Calculated properties

crystal, symmetry, case, functional, cell volume per atom [Å³ per atom]
HgPb₃S₅Zn, No. 160, -, SevenNet-0 (machine-learned potential), 29.8
Cd₂MgTe₇Zn₄, No. 160, at 4 GPa, HSE06, 29.0